elementary step Ir(acac)3* → Ir(CH<sub>3</sub>C(O)CC(CH<sub>3</sub>)O)(acac)2* + H* on Ir(211) with 5.5 CO nm⁻² preadsorbed, 1.82 nm² cell, acac: acetylacetonate | harmonic transition-state theory on rev-vdW-DF2 (remark: this method missed its lab check on clean surfaces' barriers; any barrier to entering the layer is left out; may be too fast, as any rise to the separated fragments isn't counted) | log10 of the reactive sticking coefficient at 300 °C, neglecting site blocking by the layer 0.0
monolayer H-MoTe2 on a polar monolayer of CuBiP2S6, √3×√3 on 1×1 cells, rotated by 30°, the polar layer strained to fit, as the polar layer's dipole switches from away from H-MoTe2 to toward it | r²SCAN+rVV10 (remark: not checked against measurements) | area-normalized energy change -1.41 meV/Å² | shift of the electrostatic potential in the vacuum above relative to that in the vacuum below 0.618 V | change in the valence band offset (H-MoTe2's edge minus the polar layer's) -0.305 eV | change in the mean electrostatic potential at H-MoTe2's atoms relative to the polar layer's 0.346 V
bare Mo(110), band of the in-plane vibration of H bonded to three Mo (mixed with the up-and-down vibration of H bonded to three Mo; the lower in wavenumber of 2 such; one mode per cell) at the reacting site before the step NMe2* + H* → HNMe2 (earlier: HNMe2 dissociates at a bond to H), 1.1 nm² cell | r²SCAN+rVV10 (remark: such values missed their lab check in r2SCAN+rVV10) | harmonic wavenumber 783 cm⁻¹ | harmonic wavenumber with deuterium substituted for hydrogen 554 cm⁻¹
single silver adatom at the B-type step edge, with its triangular microfacet, on osmium (0001) | GGA-PBEsol | energy at the lower step edge relative to the terrace -0.445 eV
monoclinic ZrO<sub>2</sub> (P2<sub>1</sub>/c, no. 14), complex of a N-on-O substitution and a Sc-on-Zr substitution, charge +4, at a 3-fold site of O, C1 symmetry | HSE06 at r²SCAN's lattice (remark: the structure may be metastable in r2SCAN) | ⟨d(N–O)⟩ (defect N, 2 neighbors, 72-site cell, 1 k-point) 1.385 angstrom
gas-phase dissociative electron attachment e⁻ + LaEt2(NH2) → LaEt(NH2) + C2H5⁻ | CCSD(T)//ωB97X-D3(BJ) (remark: not checked against measurements) | 0 K thermochemical limit for the reaction 2.79 eV
SiO2 on the polar faces of GaN, O vacancy (charge +2; 2.7 Å into the amorphous SiO2 from the interface at the N face (000-1) of GaN; nearest its centre are O at 1.7 Å, Si at 1.9 Å and O at 2.4 Å) in a stack | PBEsol on HSE06 geometries (remark: atoms' shifts narrowly missed their lab check; one small model of the interface) | defect-induced initial-state O 1s CLS of a single atom at 2.8 Å from the centre of the defect 0.85 eV | defect-induced initial-state Si 2p CLS of a single atom at 2.9 Å from the centre of the defect 0.61 eV | defect-induced initial-state O 1s CLS of a single atom at 3.1 Å from the centre of the defect 0.61 eV | defect-induced initial-state O 1s CLS of a single atom at 3.2 Å from the centre of the defect 0.99 eV | defect-induced initial-state Si 2p binding-energy shift for one atom 3.2 Å from the defect center (lower-valued of 2 site types at that distance) 1.93 eV | defect-induced initial-state Si 2p binding-energy shift for one atom 3.2 Å from the defect center (higher-valued of 2 site types at that distance) 2.21 eV
3C-SiC (F-43m), P on Si's site next to a vacancy of C, 3C polytype, charge +2, spin 1/2, about C3v symmetry, nucleus: Si with 4 C at 1.88 to 1.89 Å, 4.43 Å from the atom with the most spin, mean of 3 alike | DD-PBE0 on HSE06 geometries | integrated spin magnetization in the atom's Voronoi volume 0.002 electrons
O vacancy in the vicinity of the a-SiO<sub>2</sub>/a-La<sub>2</sub>O<sub>3</sub> interface, 1.2 Å into the amorphous SiO2 from interface 1, total charge 0, reaction: Si-Si + H2 → Si-H + H-Si | HISS (remark: one path at one site in one model; may include a change elsewhere in the stack; not checked against measurements) | forward activation energy 2.31 eV | reverse activation energy 2.96 eV | reaction energy -0.65 eV
amorphous phase of In-Ga-Zn-O with 2:3:1 cation stoichiometry, Ga atom (bonded to 4 O; 3.77 Å from the defect) at interstitial H (charge -1; as H on metal; nearest metals Ga at 1.7 Å, In at 2.2 Å, Ga at 2.8 Å, Zn at 2.9 Å and In at 3.0 Å) | LAK on r²SCAN geometries (remark: such values missed their lab check; a learned potential made the glass; usually not the lowest form at this charge; includes a lasting rearrangement of the glass) | gallium-71 quadrupolar coupling C_Q 17.7 MHz
CH3N(CH3)CH2C(CH3)O adsorbed on Al/Cu-terminated η2-CuAl(001) (axes b < c < a) | detailed balance with unit sticking on r²SCAN+rVV10//rev-vdW-DF2 (remark: the same calculation in rev-vdW-DF2 missed its lab check on binding energies) | base-10 logarithm of the desorption rate constant in s⁻¹ at 200 °C -10.1 | base-10 logarithm of the desorption rate constant in s⁻¹ at 300 °C -4.8 | base-10 logarithm of the desorption rate constant in s⁻¹ at 400 °C -1.1
TiSi2 (Cmcm) | r²SCAN | ΔE<sub>f</sub> -0.55 eV/atom [expt.: TiSi2 (orthorhombic, Fddd): formation enthalpy = -42.9 kcal/mol]
Pca2₁ HfO<sub>2</sub> with 3.12% Sc on cation sites and 1.56% H on anion sites, stress-free, one quasi-random Hf31ScO63H cell, uniform polarization reversal with the polar and spacer layers swapping roles | LDA (remark: the same calculation in r2SCAN+rVV10 missed its lab check; another path to the same state is lower; real films switch at far lower fields) | forward-switching intrinsic E<sub>c</sub>, from the steepest gradient of the energy–polarization path 23.3 MV/cm | ideal coercive field from the steepest point of the switching energy profile, backward 21.9 MV/cm
BCl<sub>3</sub> on alpha-cristobalite SiO<sub>2</sub>(101) bearing 4.9 surface NH<sub>2</sub> groups per nm², coverage 0.61 per nm², intact | ωB97M-V//r²SCAN+rVV10 (remark: not checked against measurements; the surface is metastable, as it has a lower form) | adsorption energy, negative when adsorption is favourable -1.64 eV
V atom inserted into amorphous Ni<sub>55</sub>W<sub>45</sub>, relaxed from the largest voids, mean over sites | r²SCAN (remark: this method missed its lab check; a learned potential made the glass; single hops understate the barrier to diffusion) | lowest hopping barrier (single jump) 2.44 eV
SiH<sub>3</sub>Cl(ads) → SiH<sub>2</sub>Cl(ads) + H(ads) on Mo<sub>3</sub>Si(110) (Si termination, I precoverage 5.9 nm⁻²), 1.35 nm² cell | r²SCAN+rVV10//rev-vdW-DF2 (remark: the same calculation in rev-vdW-DF2 missed its lab check on clean surfaces' barriers; the layer rearranges into a higher form than its reference, and a lower one may exist; getting through the layer probably has a higher barrier) | energy barrier for the surface reaction from the adsorbed initial state 0.73 eV | E<sub>a</sub> of the reverse step, with the products adsorbed apart as the reference 0.13 eV | E<sub>a</sub>,app (from the gas-phase reactant) 0.48 eV